Simulation summary

DFT (PBEsol) gives Ni2Ge3O8 (C2/m, #12) a bulk modulus of 159 GPa. DFT (r2SCAN) predicts that Sc substituting for Ru in CsCl-type RuSi (Pm-3m) (1 in 16) has a substitution energy of 2.32 eV. DFT (r2SCAN) gives MnAgIn2SeS3 (Cm, #8) (remark: doubtful: it includes the strain energy of another functional's geometry) an energy of formation of -0.61 eV per atom. mBEEF gives CaNiSb2 (P4/nmm) a calculated band gap of 0.00 eV. hybrid DFT (HSE06) gives Hf substituting for Zr in Zr2Ti3Ir (R-3m) (1 in 8) a density of states within about 0.4 eV of the Fermi level of 0.913 states/eV per atom. HISS predicts that the (100) surface of ordered CdS0.2Te0.8 (Imm2, #44) (thickness t = 9.0 Å) has an electron affinity of 3.63 eV. TPSS predicts that InGa6AlN8 (F-43m, #216) has a calculated widest gap near the Fermi level of 1.389 eV and a calculated gap between filled and empty levels of 1.389 eV. hybrid DFT (HSE06) predicts that the (10-11) surface of AlSnO3 (P-31m, #162) (thickness t = 10.8 Å) has a calculated band gap of 2.70 eV. DFT (r2SCAN) predicts that O replacing N (O_N) (next to 1 Al and 3 Ga) in ordered Ga0.5Al0.5N (R3m, #160) (on 1 of 16 sublattice sites) has a calculated widest gap near the Fermi level of 2.576 eV and a calculated gap between filled and empty levels of 0.000 eV. hybrid DFT (HSE06) gives the (010) surface of In3AsS3 (Cm, #8) (thickness t = 8.1 Å) a calculated band gap of 2.36 eV. DFT-LDA gives the (100) surface of BaCuGa3 (I4mm) (8.8 Å film) (remark: doubtful: it includes the strain energy of another functional's geometry) a surface energy of 0.98 J/m². DFT (r2SCAN) gives the (100) surface of BaMgAgGe2 (I-4m2, #119) (thickness t = 6.8 Å) a density of states within about 0.2 eV of the Fermi level of 0.453 states/eV per atom. rVV10 gives LiVSi2O6 clinopyroxene (C2/c, #15) a largest spin moment on one atom of 1.797 μB. PET-OMAD-S+D3(BJ) (machine-learned potential) gives Zn5In2Te8 (I-4m2, #119) a shear modulus (Hill average) of 20.27 GPa, a Young's modulus (Hill average) of 52.43 GPa, an elastic constant C11 of 76.07 GPa, an elastic constant C12 of 17.40 GPa, an elastic constant C13 of 33.76 GPa and an elastic constant C33 of 58.62 GPa. DFT (r2SCAN) gives the neutral Ga vacancy (V_Ga) in Hf2GaN (R3m, #160) (28-atom host supercell, chemical potentials taken from the elemental phases) a defect formation energy of 3.11 eV. HSE12 predicts that the (100) surface of strontium peroxide (Cmcm, #63) (thickness t = 12.9 Å) has an ionization potential of 5.38 eV.